Simulation summary

Rh thermal ALD process [RhCl(PF₃)₂]2/H₂ on Rh(211), doses: 10 Pa for 2 s then 100 Pa for 10 s, with 5 s purges / a mean-field microkinetic model on r2SCAN+rVV10//rev-vdW-DF2 (worse than guessing on published processes) (remark: this model missed its lab check; every site acts as a step edge in the model; the slab's lower magnetic state isn't used) / atomic layer deposition window, upper temperature (scanned 50–400 °C) 275 °C